Computed values

formula	case	theory	remark	molecular E_ads, negative for exothermic adsorption [eV]
OH-terminated amorphous SiO2 (4.1 OH nm⁻²)	pentakis(dimethylamido)tantalum adsorbed on a full inhibitor layer of acetic acid (bound by AcOH + OH* → C2H3O2* + H2O; 3.4 per nm²), less one molecule per cell,, in-plane cell area 1.45 nm²	ωB97M-V//r2SCAN+rVV10	not checked against measurements; one patch of a glass that a learned potential made; the slab has a lower form	-0.90